{"compound": "the reaction Ru(CH3)Cp(CO)2* → RuCp(CO)2* + CH3* on Ru(0001) precovered with 6.3 CH3 per nm²", "system": "1.59 nm² cell", "method": "r2SCAN+rVV10//rev-vdW-DF2", "remark": "the same calculation in rev-vdW-DF2 missed its lab check on clean surfaces' barriers; the layer rearranges into a higher form than its reference, and a lower one may exist; the search may have missed a lower arrangement of the layer; any barrier to entering the layer is left out", "apparent activation energy relative to the gas-phase reactant [eV]": -0.80}
{"compound": "MoF6* dissociation to MoF5* + F* on CH3/Mo(110) with 3.6 CH3 species/nm²", "system": "1.12 nm² cell", "method": "rev-vdW-DF2", "remark": "this method missed its lab check on clean surfaces' barriers; any barrier to entering the layer is left out; the saddle is mainly another motion than the bond's breaking; further bonds break past the saddle", "apparent activation energy relative to the gas-phase reactant [eV]": -2.16}
{"compound": "the reaction HCHO* → HCO* + H* on Ir(111) precovered with 2.5 Me-amd per nm²", "system": "1.61 nm² cell, Me-amd: N,N'-dimethylacetamidinate", "method": "optB88-vdW//rev-vdW-DF2", "remark": "the same calculation in rev-vdW-DF2 missed its lab check on clean surfaces' barriers; any barrier to entering the layer is left out", "apparent activation energy relative to the gas-phase reactant [eV]": -0.95}
{"compound": "the reaction SiI3OCH(CH3)2* → SiI2OCH(CH3)2* + I* on Si/Ti-terminated C54-TiSi2(131) (axes a < b < c)", "method": "rev-vdW-DF2", "remark": "this method missed its lab check; it probably has a faster way to split", "apparent activation energy relative to the gas-phase reactant [eV]": -2.92}
{"compound": "conversion of adsorbed NH3 to adsorbed NH2 plus adsorbed hydrogen on Rh(211) covered beforehand by 1.7 hfac per nm²", "system": "1.78 nm² cell, hfac: hexafluoroacetylacetonate", "method": "r2SCAN+rVV10//rev-vdW-DF2", "remark": "the same calculation in rev-vdW-DF2 missed its lab check on clean surfaces' barriers; the layer has a lower arrangement that the search missed; the search may have missed a lower arrangement of the layer; any barrier to entering the layer is left out; the slab's lower magnetic state isn't used", "apparent activation energy relative to the gas-phase reactant [eV]": -0.57}
{"compound": "the reaction Ni(CH2CHCH2)(Cp)* → Ni(CH2CHCH)(Cp)* + H* on Ni/Si-terminated NiSi(111) precovered with 2.6 N(CH3)2 per nm²", "system": "1.16 nm² cell", "method": "r2SCAN+rVV10//rev-vdW-DF2", "remark": "the same calculation in rev-vdW-DF2 missed its lab check on clean surfaces' barriers; the layer rearranges into a higher form than its reference, and a lower one may exist; the barrier may be too low, as DFT didn't follow the whole path; any barrier to entering the layer is left out", "apparent activation energy relative to the gas-phase reactant [eV]": -0.16}